First-principles data

We ran HSE06 on ThPaO₄ [#166] and found that its magnitude of the largest Pa magnetic moment within atomic spheres is 0.80 μB. When CuCoO₃ [#148] is calculated with r²SCAN+U, the maximum sphere-projected spin moment is 0.90 μB. When Y₃CuAl₄ [#59] is calculated with r2SCAN, the mean atomic volume is 22.0 Å³/atom. We ran r²SCAN+rVV10 shifted to the HSE06 gap on K₄NaCuO₂S [#123] and found that its n(0) is 1.73, its ion-clamped dielectric constant is 2.98, its refractive index at 589 nm is 1.79, its long-wavelength Δn is 0.018, its birefringence Δn at 589 nm is 0.025 and its direct-transition absorption onset at α = 1 × 10⁴ cm⁻¹ is 3.23 eV. We ran r²SCAN+rVV10 on Ta₂NbS₆ [#12] and found that its Ta 5d projected DOS at the Fermi level (states/eV per Ta atom) is 0.66, its Nb 4d projected DOS at the Fermi level (states/eV per Nb atom) is 1.06 and its S 3p projected DOS at the Fermi level (states/eV per S atom) is 0.16. We ran r2SCAN on Sr₈Rh₂Pd [#2] and found that its Sr 4d projected DOS at the Fermi level (states/eV per Sr atom) is 0.46, its Rh 4d projected DOS at the Fermi level (states/eV per Rh atom) is 0.41 and its Pd 4d projected DOS at the Fermi level (states/eV per Pd atom) is 0.037. When Ba2ScInO6 [Fm-3m] is calculated with HSE06, the magnitude of the largest O magnetic moment within atomic spheres is 0.35 μB. We ran r2SCAN on Ag2AuZn6 [C2/m] and found that its Ag 4d PDOS per atom integrated over occupied states is 9.9, its mean energy of the filled silver 4d states measured from the Fermi level is -5.33 eV, its Au 5d PDOS per atom integrated over occupied states is 9.8, its mean energy of the filled gold 5d states measured from the Fermi level is -5.03 eV, its Zn 3d PDOS per atom integrated over occupied states is 10 and its mean energy of the filled zinc 3d states measured from the Fermi level is -7.59 eV.